Computed values

[r²SCAN+rVV10] a free-standing (100) film of 6 cation layers cut from antipolar orthorhombic (Pbca) ZrO2, indexed on a 10.1 × 5.3 × 5.1 Å cell, at -1.5% biaxial strain, bare (remark: the same calculation in HSE06 missed its lab check; the k-mesh can miss a band edge): depth of the bulk valence band maximum below the average of the two surface vacuum levels = 7.64 eV
[r²SCAN+rVV10] freestanding (111)-oriented HfO₂ thin film 5 cation layers thick, cut from the ferroelectric orthorhombic Pca2_1 phase, polar axis c, with 1 × (O replaced by 2 Cl) on each face per 45 Å² cell (remark: the same calculation in HSE06 missed its lab check; the k-mesh can miss a band edge): IE from the bulk valence band edge (P⁺ face) = 7.15 eV, ionization energy (IE) from the bulk VBM at the face with negative polarization charge = 9.20 eV
[one-shot HSE06 on r²SCAN+rVV10 orbitals and geometries] freestanding (101)-oriented Hf₀.₅Zr₀.₅O₂ thin film 8 cation layers thick, cut from the ferroelectric orthorhombic Pca2_1 phase, polar axis c, Hf and Zr in alternate planes, with 1 × (F⁻ added on the positive face and H⁺ added on the negative face) per 37 Å² cell (remark: this method missed its lab check; sensitive to the arrangement of H; the k-mesh can miss a band edge): IE from the bulk valence band edge (P⁺ face) = 7.74 eV, ionization energy (IE) from the bulk VBM at the face with negative polarization charge = 6.89 eV